Simulation summary

1. Ca3Y2Hf7In2Te5 (I4/mmm): PBEsol modulus of elasticity in shear 36 GPa, Young's modulus (Y) 93 GPa
2. Ti2Ta2AlC3 (P63mc): r2SCAN modulus of elasticity in shear 151 GPa, Young's modulus (Y) 367 GPa
3. CuScHf2N4 (P-3m1): r2SCAN modulus of elasticity in shear 69 GPa, Young's modulus (Y) 187 GPa
4. NiW2O7 (P2/c): r2SCAN+U+rVV10 modulus of elasticity in shear 56 GPa, Young's modulus (Y) 140 GPa